Simulation summary

When a surface Si atom (bonded to 3 O, and to O of the adsorbate; 1.3 Å below the adsorbate-free surface's top heavy atom) beside reacted benzaldehyde (inserted into a surface Si-O bond) on SiO2 (amorphous, 4.1 surface OH per nm²) (at a coverage of 0.69/nm²) is calculated with r2SCAN on r2SCAN+rVV10 geometries (remark: one small patch, and a learned potential made the glass; the surface is metastable, as it has a lower form; other products may be lower), the ground-state QTAIM charge of Si is 3.22 e and the q_Bader(Si) with the core hole (hole charge included) is 3.48 e.
We ran r2SCAN on r2SCAN+rVV10 geometries on a surface Si atom (bonded to 3 Si, and to C of the adsorbate; 1.9 Å below the adsorbate-free surface's top heavy atom) beside reacted GaMe3 (split into C2H6ClGa (with Cl from the slab, with no bond to the surface) and CH3 (on Si)) on Si(100)-(2×1), with one Cl on each dimer atom (coverage 0.85 per nm²) (remark: other products may be lower) and found that its ground-state QTAIM charge of Si is 0.90 e and its q_Bader(Si) with the core hole (hole charge included) is -0.65 e.